compound & case & functional & remark & result \\
\hline
non-crystalline In-Ga oxide of metal composition In:Ga = 1:2 & O atom (bonded to 2 In and 2 Ga at 2.00 to 2.20 Å), defect-free, melt-quenched sample 1 & DFT-r2SCAN & such values missed their lab check; a learned potential made the glass & NQCC C_Q for ¹⁷O -1.79 MHz; asymmetry η$_{Q}$ of the quadrupole coupling tensor 0.67 \\
amorphous In-Ga-Zn oxide (In:Ga:Zn = 3:1:2) & O atom (bonded to 2 In, 1 Ga and 1 Zn at 1.90 to 2.22 Å), defect-free, quenched sample 1 & HSE06 on r2SCAN geometries & such values missed their lab check; a learned potential made the glass & NQCC C_Q for ¹⁷O 1.85 MHz \\
non-crystalline In–Ga–Zn oxide with [In]:[Ga]:[Zn] = 1:3:2 & O atom (bonded to 1 In, 1 Ga and 2 Zn; 3.46 Å from the defect) at interstitial H (charge -1; as a hydroxyl; nearest metals Zn at 2.5 Å, In at 2.7 Å, Ga at 2.8 Å, In at 2.8 Å and In at 3.0 Å) & HSE06 on r2SCAN geometries & such values missed their lab check; a learned potential made the glass; metals trap two of the electrons, and in HSE06 such forms are almost never as stable as charge +1; includes a lasting rearrangement of the glass & NQCC C_Q for ¹⁷O 1.91 MHz \\
non-crystalline In–Ga–Zn oxide with [In]:[Ga]:[Zn] = 10:1:1 & O atom (bonded to 3 In; 3.22 Å from the defect) at an O vacancy holding one H (charge -1; as H on metal; the missing O was bonded to 2 In and 1 Ga; nearest metals Ga at 2.0 Å, In at 2.7 Å, In at 3.0 Å, In at 3.1 Å and In at 3.4 Å) & HSE06 on r2SCAN geometries & such values missed their lab check; a learned potential made the glass; it may ionize in a larger cell; metals trap two of the electrons, and in HSE06 such forms are almost never as stable as charge +1; includes a lasting rearrangement of the glass & NQCC C_Q for ¹⁷O 4.17 MHz \\
amorphous InGaZnO4 of low density (5.53 g/cm³) & O atom (bonded to 2 In, 1 Ga and 1 Zn at 1.90 to 2.26 Å), defect-free, quenched sample 7 & HSE06 on r2SCAN geometries & such values missed their lab check; a learned potential made the glass & NQCC C_Q for ¹⁷O 3.68 MHz \\
amorphous In-Zn oxide (In:Zn = 1:5) & O atom (bonded to 1 In and 3 Zn; 3.21 Å from the defect) at an O vacancy (charge 0; the missing O was bonded to 4 Zn; nearest metals Zn at 1.4 Å, Zn at 1.7 Å, Zn at 2.1 Å, Zn at 2.5 Å and Zn at 3.6 Å) & DFT-r2SCAN & such values missed their lab check; a learned potential made the glass & NQCC C_Q for ¹⁷O 2.20 MHz; asymmetry η$_{Q}$ of the quadrupole coupling tensor 0.83 \\
non-crystalline In-Ga oxide of metal composition In:Ga = 1:5 & O atom (neighbours Ga at 1.85 Å (which has 4 O), Ga at 1.94 Å (6 O), Ga at 1.96 Å (5 O); 3.19 Å from the defect) at an O vacancy holding one H (charge +1; as H on metal; the missing O was bonded to 1 In and 3 Ga; nearest metals Ga at 2.0 Å, In at 2.3 Å, Ga at 2.4 Å, Ga at 2.9 Å and In at 3.6 Å) & DFT-r2SCAN & such values missed their lab check; a learned potential made the glass; the sign means little, as η is near 1 & NQCC C_Q for ¹⁷O 4.33 MHz; asymmetry η$_{Q}$ of the quadrupole coupling tensor 0.94 \\
amorphous In-Ga-Zn oxide (In:Ga:Zn = 1:1:4) & O atom (bonded to 1 In and 3 Zn; 2.67 Å from the defect) (the lower in coupling of 2 such) at an O vacancy holding one H (charge -1; as H on metal; the missing O was bonded to 4 Zn; nearest metals Zn at 1.5 Å, Zn at 1.7 Å, In at 2.1 Å, Zn at 2.7 Å and Zn at 3.3 Å) & HSE06 on r2SCAN geometries & such values missed their lab check; a learned potential made the glass; it may ionize in a larger cell; metals trap two of the electrons, and in HSE06 such forms are almost never as stable as charge +1 & NQCC C_Q for ¹⁷O 1.68 MHz \\
amorphous In-Ga-Zn oxide (In:Ga:Zn = 2:1:1) & O atom (bonded to 2 Ga and 2 Zn; 3.25 Å from the defect) at an O vacancy (charge 0; the missing O was bonded to 2 In and 2 Zn; nearest metals Zn at 1.6 Å, Zn at 1.9 Å, In at 2.1 Å, In at 2.5 Å and Ga at 3.4 Å) & DFT-r2SCAN & such values missed their lab check; a learned potential made the glass & NQCC C_Q for ¹⁷O 1.86 MHz; asymmetry η$_{Q}$ of the quadrupole coupling tensor 0.62 \\
amorphous In-Zn oxide (In:Zn = 1:1) & O atom (bonded to 3 In and 1 Zn; 3.24 Å from the defect) at an O vacancy (charge 0; the missing O was bonded to 1 In and 3 Zn; nearest metals Zn at 1.5 Å, Zn at 1.7 Å, Zn at 1.7 Å, Zn at 2.7 Å and In at 3.0 Å) & HSE06 on r2SCAN geometries & such values missed their lab check; a learned potential made the glass; it may ionize in a larger cell; includes a lasting rearrangement of the glass & NQCC C_Q for ¹⁷O -2.69 MHz \\
non-crystalline In–Ga–Zn oxide with [In]:[Ga]:[Zn] = 1:3:6 & O atom (bonded to 1 In, 1 Ga and 2 Zn; 2.63 Å from the defect) at an O vacancy holding one H (charge +1; as H on metal; the missing O was bonded to 1 Ga and 3 Zn; nearest metals Ga at 1.7 Å, Zn at 2.1 Å, Zn at 2.4 Å, Zn at 2.8 Å and Zn at 3.3 Å) & HSE06 on r2SCAN geometries & such values missed their lab check; a learned potential made the glass & NQCC C_Q for ¹⁷O -2.83 MHz \\
non-crystalline In–Ga–Zn oxide with [In]:[Ga]:[Zn] = 4:2:3 & O atom (bonded to 2 In and 1 Ga; 1.66 Å from the defect) at interstitial H (charge +1; as a hydroxyl; nearest metals Ga at 2.4 Å, In at 2.7 Å, Ga at 2.8 Å, In at 2.8 Å and In at 2.8 Å) & HSE06 on r2SCAN geometries & such values missed their lab check; a learned potential made the glass; the sign means little, as η is near 1 & NQCC C_Q for ¹⁷O 2.58 MHz \\
non-crystalline In-Ga oxide of metal composition In:Ga = 1:1 & O atom (bonded to 2 In and 1 Ga at 1.80 to 2.18 Å), defect-free, melt-quenched sample 2 & DFT-r2SCAN & such values missed their lab check; a learned potential made the glass; the sign means little, as η is near 1 & NQCC C_Q for ¹⁷O 5.72 MHz; asymmetry η$_{Q}$ of the quadrupole coupling tensor 0.90 \\
amorphous Ga-Zn oxide (Ga:Zn = 2:1) & O atom (bonded to 2 Ga; 2.78 Å from the defect) at an O vacancy holding one H (charge +1; as H on metal; the missing O was bonded to 3 Ga; nearest metals Ga at 1.9 Å, Ga at 2.4 Å, Ga at 2.6 Å, Ga at 3.0 Å and Zn at 3.3 Å) & DFT-r2SCAN & such values missed their lab check; a learned potential made the glass; includes a lasting rearrangement of the glass & NQCC C_Q for ¹⁷O -5.30 MHz; asymmetry η$_{Q}$ of the quadrupole coupling tensor 0.79 \\
non-crystalline In–Ga–Zn oxide with [In]:[Ga]:[Zn] = 1:2:1 & O atom (bonded to 1 In and 2 Ga; 3.93 Å from the defect) at interstitial H (charge -1; as a hydroxyl; nearest metals Zn at 2.5 Å, Zn at 2.5 Å, Zn at 2.5 Å, Ga at 3.2 Å and Ga at 3.2 Å) & LAK on r2SCAN geometries & such values missed their lab check; a learned potential made the glass; metals trap two of the electrons, and in HSE06 such forms are almost never as stable as charge +1; includes a lasting rearrangement of the glass & NQCC C_Q for ¹⁷O 5.27 MHz \\
non-crystalline In-Ga oxide of metal composition In:Ga = 3:1 & O atom (bonded to 3 In at 2.06 to 2.14 Å), defect-free, melt-quenched sample 3 & HSE06 on r2SCAN geometries & such values missed their lab check; a learned potential made the glass & NQCC C_Q for ¹⁷O 3.96 MHz \\
non-crystalline In–Ga–Zn oxide with [In]:[Ga]:[Zn] = 3:1:1 & O atom (bonded to 3 In and 1 Ga; 2.86 Å from the defect) at interstitial H (charge -1; as H on metal; nearest metals In at 1.8 Å, In at 2.2 Å, Ga at 2.6 Å, In at 2.8 Å and In at 3.4 Å) & DFT-r2SCAN & such values missed their lab check; a learned potential made the glass; usually not the lowest form at this charge; includes a lasting rearrangement of the glass & NQCC C_Q for ¹⁷O -3.01 MHz; asymmetry η$_{Q}$ of the quadrupole coupling tensor 0.68 \\
non-crystalline In–Ga–Zn oxide with [In]:[Ga]:[Zn] = 2:1:2 & O atom (bonded to 2 In and 1 Zn at 1.96 to 2.05 Å), defect-free, melt-quenched sample 1 & DFT-r2SCAN & such values missed their lab check; a learned potential made the glass & NQCC C_Q for ¹⁷O -4.04 MHz; asymmetry η$_{Q}$ of the quadrupole coupling tensor 0.87 \\
non-crystalline In–Ga–Zn oxide with [In]:[Ga]:[Zn] = 2:3:1 & O atom (bonded to 2 In and 1 Ga; 3.86 Å from the defect) at an O vacancy (charge 0; the missing O was bonded to 2 In, 1 Ga and 1 Zn; nearest metals Ga at 1.6 Å, In at 1.7 Å, Zn at 2.1 Å, In at 2.5 Å and In at 3.5 Å) & LAK on r2SCAN geometries & such values missed their lab check; a learned potential made the glass & NQCC C_Q for ¹⁷O 4.80 MHz \\
amorphous In-Ga-Zn oxide (In:Ga:Zn = 1:1:2) & O atom (bonded to 1 In, 1 Ga and 2 Zn; to 1 In, 1 Ga and 1 Zn without the defect; 3.55 Å from the defect) at interstitial H (charge -1; as H on metal; nearest metals Zn at 1.7 Å, Ga at 1.7 Å, Zn at 2.9 Å, Zn at 3.0 Å and In at 3.3 Å) & DFT-r2SCAN & such values missed their lab check; a learned potential made the glass; usually not the lowest form at this charge; includes a lasting rearrangement of the glass & NQCC C_Q for ¹⁷O 2.56 MHz; asymmetry η$_{Q}$ of the quadrupole coupling tensor 0.86 \\
amorphous In-Ga-Zn oxide (In:Ga:Zn = 2:1:3) & O atom (bonded to 1 In, 1 Ga and 1 Zn at 1.82 to 2.17 Å), defect-free, quenched sample 2 & LAK on r2SCAN geometries & such values missed their lab check; a learned potential made the glass; the sign means little, as η is near 1 & NQCC C_Q for ¹⁷O 3.46 MHz \\
amorphous form of Ga$_{2}$O$_{3}$ & O atom (bonded to 3 Ga; 3.17 Å from the defect) at an O vacancy holding one H (charge +1; as H on metal; the missing O was bonded to 3 Ga; nearest metals Ga at 1.7 Å, Ga at 2.0 Å, Ga at 2.0 Å, Ga at 2.9 Å and Ga at 3.1 Å) & DFT-r2SCAN & such values missed their lab check; a learned potential made the glass & NQCC C_Q for ¹⁷O 5.18 MHz; asymmetry η$_{Q}$ of the quadrupole coupling tensor 0.38 \\
non-crystalline In–Ga–Zn oxide with [In]:[Ga]:[Zn] = 5:1:3 & O atom (bonded to 3 In and 1 Zn; 2.66 Å from the defect) at an O vacancy (charge +2; the missing O was bonded to 2 In and 2 Zn; nearest metals In at 2.4 Å, Zn at 2.5 Å, Zn at 2.5 Å, In at 2.7 Å and Zn at 3.0 Å) & DFT-r2SCAN & such values missed their lab check; a learned potential made the glass & NQCC C_Q for ¹⁷O -2.64 MHz; asymmetry η$_{Q}$ of the quadrupole coupling tensor 0.72 \\
non-crystalline In-Zn oxide of metal composition In:Zn = 1:3 & O atom (bonded to 3 In and 1 Zn; 2.93 Å from the defect) at an O vacancy holding one H (charge +1; as H on metal; the missing O was bonded to 2 In and 2 Zn; nearest metals In at 2.1 Å, Zn at 2.2 Å, In at 2.5 Å, Zn at 2.7 Å and Zn at 2.7 Å) & LAK on r2SCAN geometries & such values missed their lab check; a learned potential made the glass & NQCC C_Q for ¹⁷O 3.60 MHz \\
non-crystalline Ga-Zn oxide of metal composition Ga:Zn = 1:5 & O atom (bonded to 1 Ga and 2 Zn; 3.74 Å from the defect) at an O vacancy holding one H (charge +1; as H on metal; the missing O was bonded to 1 Ga and 3 Zn; nearest metals Zn at 1.5 Å, Zn at 2.1 Å, Zn at 2.1 Å, Ga at 2.4 Å and Zn at 3.4 Å) & HSE06 on r2SCAN geometries & such values missed their lab check; a learned potential made the glass & NQCC C_Q for ¹⁷O 5.50 MHz \\
amorphous In-Zn oxide (In:Zn = 5:1) & O atom (bonded to 3 In; 3.28 Å from the defect) at interstitial H (charge +1; as a hydroxyl; nearest metals In at 2.6 Å, In at 2.7 Å, In at 2.7 Å, In at 2.8 Å and In at 3.0 Å) & DFT-r2SCAN & such values missed their lab check; a learned potential made the glass & NQCC C_Q for ¹⁷O 5.62 MHz; asymmetry η$_{Q}$ of the quadrupole coupling tensor 0.64 \\